DFT results

| Formula | Symmetry | System | Theory | Remark | Result |
|---|---|---|---|---|---|
| pristine Pd(111) | - | surface Pd atom (bonded to 9 Pd, and to Cl of the adsorbate; level with the adsorbate-free surface's top heavy atom; one of 4 alike) beside reacted SiCl4 (split into Cl3Si (on Pd) and Cl (on Pd)), 0.95 nm⁻² coverage | r²SCAN on r²SCAN+rVV10 geometries | other products may be lower | Q_Bader of Pd (ground state) 0.09 e; Q_Bader of Pd (final state, incl. core-hole charge) 0.26 e; peak-to-peak variation of the initial-state palladium 3d5/2 shift among like atoms 0.15 eV |
| Pd_i in amorphous Ti47N33O20 | - | relaxed from the largest voids, site-averaged | r²SCAN | a learned potential made the glass | Bader partial charge of palladium at the transition state of the lowest-activation-energy hop -0.09 e; Bader atomic volume of Pd at the saddle point of the lowest-barrier jump 18.3 Å^3; magnetic moment of Pd at the saddle point of the lowest-barrier hop 0 μB; NN distance of Pd (saddle point, lowest-barrier hop) 2.10 angstrom |
| MoP | P-6m2, hexagonal | vacancy-assisted palladium migration, substitutional on the P site, paired with V_P | r²SCAN | - | net atomic charge of Pd from Bader analysis, lowest-energy state -0.65 e; μ(Pd) in the lowest-energy state 0 μB; ΔV_rel (ground state) 0.0 Å^3; d_min(Pd-Mo) in the lowest-energy configuration 2.55 angstrom; d_min(Pd-P) in the lowest-energy configuration 3.07 angstrom |
| ZrB2 | P6/mmm, hexagonal | vacancy-assisted palladium migration, substitutional on the Zr site, paired with V_Zr | r²SCAN | - | net atomic charge of Pd from Bader analysis, lowest-energy state 0.01 e; μ(Pd) in the lowest-energy state 0 μB; ΔV_rel (ground state) -4.7 Å^3; d_min(Pd-B) in the lowest-energy configuration 2.31 angstrom; d_min(Pd-Zr) in the lowest-energy configuration 2.92 angstrom |
| W2C | P-31m, trigonal | diffusion of interstitial palladium | r²SCAN | - | net atomic charge of Pd from Bader analysis, lowest-energy state -0.40 e; μ(Pd) in the lowest-energy state 0 μB; ΔV_rel (ground state) 14.1 Å^3; d_min(Pd-C) in the lowest-energy configuration 2.20 angstrom; d_min(Pd-W) in the lowest-energy configuration 2.52 angstrom |
| NbB2 | P6/mmm, hexagonal | diffusion of interstitial palladium | r²SCAN | - | net Bader charge of the Pd atom in the transition state -0.58 e; transition-state palladium magnetic moment 0 μB; defect relaxation volume in the saddle-point configuration 25.6 Å^3; d_min(Pd-B) at the TS 2.03 angstrom; d_min(Pd-Nb) at the TS 2.23 angstrom |